compound & case & theory & remark & result \\
\hline
α-cristobalite SiO2(101) with 4.9 single silanols per nm² & band of the Si-O stretch of OH bonded to Si (mixed with the motion of the slab's own bonds; the higher in wavenumber of 2 such; one mode per cell) at the reacting site after the step O-H* + MoOCl4 → O-MoOCl3* + HCl, 1.6 nm² cell & PBEsol & not checked against measurements; the product may have lower forms & infrared intensity I$_{⊥}$ (per cell, field perpendicular to the surface plane) 48 km/mol \\
Si(100)-(2×1), with one H on each dimer atom & band of the scissor of CH2 bonded to C and N (mixed with the antisymmetric deformation of CH3 bonded to C; antisymmetric deformation of CH3 bonded to N; 2 modes per cell) at the reacting site after the step Si-H* + Hf(NEtMe)4 → Si-Hf(NEtMe)3* + HNEtMe, 1.2 nm² cell & PBEsol & not checked against measurements; the product may have lower forms & infrared intensity I$_{⊥}$ (per cell, field perpendicular to the surface plane) 1.9 km/mol \\
β-Si3N4(0001) with 6.0 NH2 and 6.0 NH per nm² & band of the rock of CH3 bonded to N (mixed with the antisymmetric N-C stretch of CH3 bonded to N; the 2nd highest in wavenumber of 3 such; 10 modes per cell) at the reacting site after the step N-H* + Hf(NMe2)4 → N-Hf(NMe2)3* + HNMe2, 1.5 nm² cell & PBEsol & not checked against measurements; the product may have lower forms; rough, from few k-points & infrared band strength per cell, summed over the two in-plane axes 84 km/mol \\
AlN(10$\bar{1}$0) with all Al on-top sites singly occupied by OH and all N on-top sites by H & band of the N-H stretch of weakly hydrogen-bonded NH bonded to three Al (6 modes per cell), 0.9 nm² cell & r2SCAN+rVV10 & not checked against measurements & infrared intensity I$_{⊥}$ (per cell, field perpendicular to the surface plane) 96 km/mol \\